| formula | space group | theory | remark | formation enthalpy [eV atom⁻¹] |
|---|---|---|---|---|
| Li3Al2Bi2 | C2/m, no. 12 | GGA-PBE | - | -0.2 |
| NbSiC2 | P-4m2, no. 115 | GGA-PBE | - | 0.2 |
| TiZr2Al | R-3m, no. 166 | revPBE | doubtful: it includes the strain energy of another functional's geometry | -0.2 |
| Ba3HfZr2O9 | P4/mmm, no. 123 | r²SCAN | - | -3.6 |
| Li4Cl3Br | P4/mmm, no. 123 | SevenNet-0 (machine-learned potential) | - | -1.6 |
| CuAl3 | P4/mmm, no. 123 | PET-OMat-S (machine-learned potential) | - | -0.1 |
| A15 Mo3Pt | - | GGA-PBE | - | -0.1 |
| La2Au4AgPb | R-3m | MACE-MPA-0 (machine-learned potential) | - | -0.6 |
| NbSnSi4Ge6 | C222 | GGA-PBE | - | 0.2 |
| Ta2CSi | Pmc2_1, no. 26 | optB88-vdW | doubtful: it includes the strain energy of another functional's geometry | -0.1 |
| TaCu | R-3m | rSCAN | doubtful: it includes the strain energy of another functional's geometry | 0.3 |
| TaNbS5 | Cm | MACE-MPA-0 (machine-learned potential) | - | -0.6 |